First-principles data

| Compound | Symmetry | System | Functional | Cell volume per atom [Å³ per atom] |
|---|---|---|---|---|
| SnGe | C2/m | at 6 GPa | PBEsol | 26.0 |
| V2N | Pnnm | - | HSE06 | 10.1 |